Simulation summary

Crystal	Space group	Case	Method	Remark	Result
Sr8RuPt3 intermetallic	Pm-3m	-	PBEsol	-	computed VBM–CBM gap 0.00 eV
ordered W0.5Mo0.5O3	R3m	at a pressure of 4 GPa	PBEsol	-	cell volume per atom 13.6 Å³ per atom
ZnCdO2	P4/mmm	-	PBEsol	-	computed VBM–CBM gap 0.00 eV
KGeSb	P6_3mc	-	MACE-MPA-0 (machine-learned potential)	-	GH 16.70 GPa; VRH Young's modulus 42.58 GPa; elastic constant C11 59.10 GPa; elastic constant C12 21.98 GPa; elastic constant C13 18.13 GPa; elastic constant C33 50.09 GPa
La3Zn2 intermetallic	I4/mmm	-	LDA	-	cell volume per atom 26.8 Å³ per atom
TiSn3S8	R-3m	-	PET-MAD-S 1.6 (machine-learned potential)	-	elastic constant C44 26.61 GPa; VRH Poisson's ratio 0.249; speed of sound (longitudinal, polycrystalline) 4.602 km s⁻¹; S-wave velocity of the polycrystalline material 2.659 km s⁻¹; ΘD (elastic) 309.6 K
sodium zinc oxide Na2ZnO2	I4/mmm	-	DD-r²SCANH	-	computed minimum direct band gap 4.747 eV
zirconium hafnium nickel silicide ZrHfNiSi3	Amm2	-	r2SCAN	without LO-TO splitting	maximum zone-center phonon frequency (no LO-TO splitting) 378 cm⁻¹
platinum aluminum germanide PtAlGe	F-43m	constrained to the PtAlSn lattice	PBEsol	-	minimum optical phonon frequency ω_min at the Γ point (imaginary modes negative) 125.3 cm⁻¹
1T-tin(IV) sulfide	-	-	r²SCAN+rVV10	-	cell volume per atom 23.0 Å³ per atom
LiHfRhGe	F-43m	-	PBEsol	doubtful: two programs disagree under PBEsol	mh* (harmonic average over directions) 0.874 m_e
Bi4P2S3	P-3m1	-	rVV10	-	compression modulus 46 GPa